First-principles data

r2SCAN+rVV10 predicts that the point defect S_O (5-fold site) in MgO₆Sr₂Te (C2/m) (1 in 24) (remark: doubtful: it includes the strain energy of another functional's geometry) has an energy of substitution of 4.17 eV.

DFT (PBEsol) gives the point defect Cu_Mg in magnesium dicarbide (P4₂/mnm) (1 in 16) an energy of substitution of 3.01 eV.

r2SCAN meta-GGA predicts that the point defect Au_Mo in gamma-molybdenum monocarbide (P-6m2) (1 in 18) has an energy of substitution of 5.18 eV.

r2SCAN meta-GGA gives W substituting for V (site 1 of 2) in TaNbV2O6 (R3) (1 in 8) an energy of substitution of 3.19 eV.

r2SCAN meta-GGA predicts that the point defect Pb_In in As₃Ga₅InP₃ (P3m1) (1 in 4) has an energy of substitution of 1.66 eV.

PET-OMat-S (machine-learned potential) predicts that the point defect Cd_Ag in Ag₃Sn (Pm-3m) (1 in 24) has an energy of substitution of 0.10 eV.

HSE06 hybrid DFT predicts that Hf substituting for Nb in MgNb2Ir2 (P4/mbm) (1 in 12) has an energy of substitution of -0.76 eV.

DFT-LDA predicts that the point defect Zn_Ga (site 3 of 5) in Ga₅In₂P₃Sb₄ (P1) (1 in 15) (remark: doubtful: it includes the strain energy of another functional's geometry) has an energy of substitution of 0.41 eV.